First-principles data

We ran r2SCAN+rVV10 on CrC3N3H6S6 (R-3) and found that its V/N is 14.8 Å³/atom.

We ran r²SCAN on Y3Ni4Zn7 (C2/m) and found that its ε′(633 nm) is -7.1 and its optical dielectric constant (imaginary part, 633 nm) is 19.